Simulation summary

r²SCAN predicts that an O atom (bonded to 1 Ga and 2 Zn; 2.83 Å from the defect) at an O vacancy holding one H (charge +1; as H on metal; the missing O was bonded to 3 Ga; nearest metals Ga at 1.8 Å, Ga at 1.8 Å, Ga at 3.3 Å, Ga at 3.4 Å and Ga at 3.4 Å) in In-Ga-Zn oxide (amorphous, 1:3:2 metal atomic ratio) (remark: not checked against measurements; a learned potential made the glass; without the cell's charged background, about 0.2 eV higher per unit of positive charge; with the core hole its sign may differ) has an O 1s binding energy shift without final-state effects, relative to the O average in the defect-free film of -0.16 eV and a defect-induced initial-state shift in the O 1s binding energy of the same atom of 0.10 eV. r2SCAN with a full core hole gives a random O atom in a-In-Ga-O (cation ratio In:Ga = 1:1) (non-defective) (remark: such values missed their lab check; a learned potential made the glass) a 7-site average of the K-shell photoabsorption threshold E$_{th}$ of O in 3-fold In coordination (0.25 Mb crossing, 1 eV smearing, calibrated to the experimental ZnO peak position) of 531.41 eV, a mean O K-edge onset energy of the 6 sites coordinated by 3 In and 1 Ga (at a cross section of 0.25 Mb, 1 eV broadening, aligned to the experimental ZnO peak) of 532.10 eV, a 3-site average of the K-shell photoabsorption threshold E$_{th}$ of O in 4-fold In coordination (0.25 Mb crossing, 1 eV smearing, calibrated to the experimental ZnO peak position) of 531.77 eV, a mean O K-edge onset energy of the 17 sites coordinated by 1 In and 2 Ga (at a cross section of 0.25 Mb, 1 eV broadening, aligned to the experimental ZnO peak) of 532.34 eV, a normalized first moment of the O K-edge absorption spectrum over 528–548 eV (1 eV broadening, calibrated to the measured ZnO peak, 64-site average) of 538.54 eV and an O K-edge absorption centroid (528–548 eV, 1 eV broadening, calibrated to the measured ZnO peak, minimum over 64 sites) of 537.82 eV. RPBE on rescaled r2SCAN geometries predicts that a freestanding 0.9 nm (100) film of HfN (Fm-3m) (conduction along [001] at 300 K, 4 atomic planes thick) (remark: not checked against measurements) has a conductance per unit width in the ballistic limit (Fermi energy shifted by -0.2 eV) of 9.26 G₀/nm, a conductance per unit width in the ballistic limit (Fermi energy shifted by -0.1 eV) of 10.6 G₀/nm, a conductance per unit width in the ballistic limit (Fermi energy shifted by +0.1 eV) of 12.0 G₀/nm and a conductance per unit width in the ballistic limit (Fermi energy shifted by +0.2 eV) of 12.8 G₀/nm. B2GP-PLYP-D3(BJ)//ωB97X-D3(BJ) predicts that the gas-phase dissociative electron attachment e⁻ + Te(NH2)(NEt2) → Te(NEt2)⁻ + NH2 (remark: not checked against measurements) has a thermochemical onset at 0 K of 0.53 eV. r2SCAN molecular dynamics gives the recoil ejection of O from the surface of aminated m-HfO$_2$(001) bearing 3.8 μ-NH$_2$ and 3.8 μ-OH per nm² (1.06 nm² slab at 0 K, O launched at 12.42 eV along the outward normal from 2.63 Å below the top atom, 3 bonds to substrate Hf, single run) a ΔPE at 4.45 fs of 0.81 eV, a ΔPE at 9.15 fs of 2.41 eV, a ΔPE at 13.42 fs of 4.12 eV, a ΔPE at 19.33 fs of 6.23 eV, a ΔPE at 26.44 fs of 7.69 eV and a ΔPE at 33.15 fs of 8.42 eV. HSE06 predicts that wurtzite Zn$_{0.67}$Mg$_{0.33}$O with 8.33% Na on the cation sublattice compensated by V_O on 4.17% of O sites (zero stress, one Zn$_{28}$Mg$_{16}$Na$_4$O$_{46}$ special quasirandom structure (SQS), single-domain) (remark: not checked against measurements) has a piezoelectric stress coefficient e$_{33}$ of 1.29 C/m², a piezoelectric stress coefficient e$_{31}$ of -0.43 C/m², a piezoelectric stress coefficient e$_{15}$ of -0.42 C/m² and an effective thin-film piezoelectric coefficient e$_{31}$,f of -1.09 C/m². ωB97M-V//ωB97X-D3(BJ) predicts that the reactant complex of the gas-phase protolysis SnClF + HF → SnF2 + HCl (singlet) (remark: not checked against measurements) has a H$_{rel}$ (298 K, separated reactants as zero) of -36.6 kJ mol⁻¹. ωB97M(2) with measured sublimation enthalpies gives the reaction Rh(hfac)(CO)2(g) + 3 NH3(g) → Rh(s) + 3 HCN(g) + 4 CO(g) + 1/2 H2(g) + 6 HF(g) (hfac: hexafluoroacetylacetonate) (remark: the same calculation in ωB97M-V missed its lab check) an enthalpy of reaction at 298 K of 3.80 eV. PBEsol at r2SCAN's lattice gives a nearest-neighbor Si$_{Hf}$–P$_{Si}$ pair in hafnon (HfSiO$_4$) (charge -1, C1 symmetry, local vibrational mode: the only one, mainly a stretch of O-P) (remark: its lab check passed, but had no case like this; may lie within the host's longitudinal optical band) a vibrational frequency in the harmonic approximation of 1144 cm^-1. HSE06 predicts that Bi on Si's site in β-Si3N4 (P63/m) (charge 0, spin 1/2, about Cs symmetry, nucleus: Si with 4 N at 1.71 to 1.73 Å, 4.22 Å from the atom with the most spin, mean of 2 alike) (remark: this charge is never the stable one) has a ∫(ρ↑ − ρ↓) dV over the atom's Voronoi cell of 0.002 electrons, a s contribution to the site's PAW-sphere spin magnetisation of 0.001 electrons and a site-projected net spin of p character (PAW sphere) of 0.001 electrons. RPBE predicts that Re (P6$_3$/mmc) (fully relaxed (0001)[1-100] shear deformation) (remark: in r2SCAN the structure is unstable, or nearly so, even before it's strained) has a true shear stress at a shear strain of 1.4% of 2.20 GPa, a true shear stress at a shear strain of 3.5% of 5.44 GPa, a true shear stress at a shear strain of 5.2% of 7.92 GPa, a true shear stress at a shear strain of 6.1% of 8.82 GPa, a true shear stress at a shear strain of 7% of 9.44 GPa and a true shear stress at a shear strain of 8.3% of 10.1 GPa. PBE0-D4//rev-vdW-DF2 gives solid MgNb2(C2H6O)2(OEt)12 (C2H6O has SMILES CCO) (molecular crystal, space group P-1, Z = 1 per primitive cell, ordered model of a disordered crystal) (remark: the same calculation in rev-vdW-DF2 missed its lab check on differences between like compounds) an enthalpy of sublimation at 298 K of 131.5 kJ mol⁻¹.